Cd₅Hg₂Te₇ in R3m, #160 by PBEsol (remark: doubtful: the gap is so narrow that the bands may be crossed or inverted) -> calculated band gap 0.0 eV